Computed values

## Rb2K4SbBi in No. 38
DFT-HSE06 results
volume: 47 Å³ per atom

## MnCoPd2Ni6 in C2
DFT-PBEsol results
volume: 12 Å³ per atom

## Mg2PtAl in P63/mmc
PET-OMAD-S (machine-learned potential) results
volume: 18 Å³ per atom

## SiTe (silicon monotelluride) in No. 36
HSE06+D3(BJ) results
volume: 26 Å³ per atom